Computed values

At the r²SCAN level, yttrium cobalt germanide (YCoGe2) [Cmcm, orthorhombic] (element: Co) shows a mean screening shift of Co 2p3/2 of -0.11 eV.